Calculated properties

Within DFT-r2SCAN, O interstitial in an amorphous Ga-Zn mixed oxide (Ga:Zn = 2:1 by moles of metal) (charge -1, with O bonded to Ga at 1.83 Å, Zn at 2.00 Å) (remark: a learned potential made the glass) is found to have a Bader charge of that O of -0.92 e.